First-principles data

compound  space group  system  theory  remark  result
BaPdO3  C2/m  (010) surface, 11.3 Å film  DFT-r2SCAN  -  VBM depth below vacuum 5.03 eV
tetragonal Au$_{14}$ZnIn  P4/mmm  neutral boron interstitial ($\mathrm{B_{i}}$), cell size N$_{atoms}$ = 32  vdW-DF-C09  -  DOS within ~0.4 eV of E$_F$ 0.295 states/eV per atom
orthorhombic NaLiTe(010)  Pnma  film thickness 11.4 Å  DFT-HSE06  -  VBM depth below vacuum 5.13 eV
CoPt2Cu  R-3m  -  DFT (LDA)  -  DOS within ~0.2 eV of E$_F$ 0.924 states/eV per atom; ⟨v$_F$⟩ 3.989 10⁵ m/s; spin polarisation near the Fermi level -57.75 %; highest spin moment of any atom 1.844 μB
monoclinic SnGe$_9$Si$_2$  Cm  neutral tin-on-silicon antisite defect (SnSi) (site 2 of 2), cell size N$_{atoms}$ = 36  DFT-r2SCAN  -  mean outward displacement of first-shell atoms from the defect site 0.167 Å; maximum change in position of a host atom 0.178 Å
orthorhombic Mg$_2$HgS$_3$  Fdd2  -  HSE12  -  theoretical energy gap 3.10 eV
orthorhombic Cu$_2$ZnO$_3$(100)  Pmmn  film thickness 3.9 Å  r2SCAN+rVV10  -  VBM depth below vacuum 5.57 eV
tetragonal ZrPdAl$_5$  P4/mmm  substitutional nickel impurity at the aluminum site (NiAl) (11-fold site), substitution level 1/20  DFT-r2SCAN  -  a 4.198 Å; lattice parameter c 6.724 Å; average bond length at the dopant site (11 nearest neighbors) 2.758 Å; ΔV/V (per-atom volumes) -1.143 %
Ti2AlC MAX phase  P63/mmc  -  vdW-DF2  -  DOS within ~0.4 eV of E$_F$ 0.411 states/eV per atom
Mg4IrPtSi2  P-6m2  -  DFT-HSE06  -  DOS within ~0.2 eV of E$_F$ 0.125 states/eV per atom
orthorhombic In$_3$GaAl$_3$P$_7$  Imm2  substitutional cadmium impurity at the indium site (CdIn) (site 1 of 3), substitution level 1/6  DFT-HSE06  -  theoretical widest DOS gap near the Fermi level E$_F$ 1.769 eV; theoretical HOMO-LUMO energy gap ΔE$_{HL}$ 0.000 eV
Y5ZrSb6  C2/m  (010) surface, 12.8 Å film  HSEsol  doubtful: it includes the strain energy of another functional's geometry  surface energy γ 1.17 J/m^2
orthorhombic Ta$_3$MnIr$_4$  Cmmm  -  PET-OMat-S (machine-learned potential)  -  cell volume per atom 15.4 Å^3/atom
cubic NaMoF$_6$(001)  Fm-3m  film thickness 8.4 Å  SOGGA  -  electron affinity 5.27 eV
tetragonal HfNi$_2$Si$_2$  I4/mmm  substitutional antimony impurity at the nickel site (SbNi), substitution level 1/10  HISS  -  DOS within ~0.4 eV of E$_F$ 0.232 states/eV per atom
trigonal MgPb$_2$S$_2$Se(11-20)  P3m1  film thickness 8.1 Å  DFT-r2SCAN  -  theoretical energy gap 2.08 eV
tetragonal ordered Cd$_{0.5}$Hg$_{0.5}$S(110)  I-42d  film thickness 6.2 Å  DFT-HSE06  -  surface energy γ 0.33 J/m^2
BaSr2AlO4F  I4/mcm  -  DFT-HSE06  -  theoretical widest DOS gap near the Fermi level E$_F$ 6.132 eV; theoretical HOMO-LUMO energy gap ΔE$_{HL}$ 6.132 eV
monoclinic Y$_6$As$_5$Bi(010)  C2/m  film thickness 18.6 Å  DFT-r2SCAN  -  avg. NN distance r$_{NN}$ 2.871 Å; geometric slab thickness excluding atomic radii 16.81 Å; separation of the closest pair of atoms 2.797 Å
Co2Cu3Al2  R3m  -  DFT-r2SCAN  -  DOS within ~0.2 eV of E$_F$ 0.499 states/eV per atom; spin polarisation near the Fermi level -37.82 %; highest spin moment of any atom 1.999 μB
orthorhombic ordered Hf$_{1.5}$Zr$_{1.5}$Co$_2$Si$_3$  Amm2  substitutional ruthenium impurity at the cobalt site (RuCo) (site 2 of 2), substitution level 1/12  DFT-r2SCAN  -  substitution energy -0.28 eV
Ti2BiSb  P21  -  MS2  -  DOS within ~0.4 eV of E$_F$ 0.628 states/eV per atom
BiSb5S2Te7  P1  Ge substituting for Sb (site 2 of 5), 1 in 10  r2SCAN+D3(BJ)  -  theoretical widest DOS gap near the Fermi level E$_F$ 0.414 eV; theoretical HOMO-LUMO energy gap ΔE$_{HL}$ 0.000 eV
monoclinic Be$_2$Zn$_3$SSe$_4$(010)  Cm  film thickness 5.7 Å  HISS  -  theoretical minimum direct energy gap 3.716 eV
KMnO4 (potassium permanganate)  -  (001) film, thickness ~11 Å, S replacing the outermost O atoms  DFT-PBEsol  -  electron affinity 5.56 eV
PdNi2Sn4  R-3m  -  DFT-PBEsol  -  cell volume per atom 18.8 Å^3/atom
SnTe$_5$  -  (100)-oriented film, thickness ≈ 11 Å, S substituted for the outermost Te  DFT-HSE06  -  E$_{vac}$ − E$_F$ 5.95 eV
hexagonal HfMoN$_2$(11-20)  P-6m2  film thickness 8.8 Å  DFT-PBEsol  -  E$_{vac}$ − E$_F$ 4.07 eV
orthorhombic ordered Ta$_{0.5}$Nb$_{0.5}$Rh$_3$Co$_3$Al  Imm2  -  MACE-MPA-0 (machine-learned potential)  -  cell volume per atom 13.4 Å^3/atom
trigonal MgHg$_2$Te$_3$  P3m1  neutral missing tellurium atom (VTe) (site 1 of 6), cell size N$_{atoms}$ = 48  DFT-HSE06  -  theoretical widest DOS gap near the Fermi level E$_F$ 0.860 eV; theoretical HOMO-LUMO energy gap ΔE$_{HL}$ 0.860 eV
hexagonal Sr$_2$Ag$_3$In$_6$(10-10)  P-62m  film thickness 21.9 Å  DFT-r2SCAN  -  surface energy γ 0.71 J/m^2
rhombohedral SnGe$_{11}$  R3  substitutional arsenic impurity at the germanium site (AsGe) (site 2 of 7), substitution level 1/44  N12  doubtful: it includes the strain energy of another functional's geometry  substitution energy 0.43 eV